DFT results

Task: estimate the r2SCAN ΔSCF on r2SCAN+rVV10 geometries result for a surface Ru atom (bonded to 9 Ru, and to N of the adsorbate; level with the adsorbate-free surface's top heavy atom) beside intact adsorbed pyridine on adsorbate-free Ru(0001) (coverage 0.99 per nm²) (remark: its lab check passed, but had no case like this).
Answer: Fermi-referenced Ru 3d5/2 XPS binding energy calibrated to a single measured peak 279.84 eV, XPS chemical shift of Ru 3d5/2 from the substrate component -0.15 eV, initial-state contribution to the Ru 3d5/2 core-level shift relative to the substrate peak -0.10 eV and final-state component of the Ru 3d5/2 CLS (referenced to the substrate line) -0.05 eV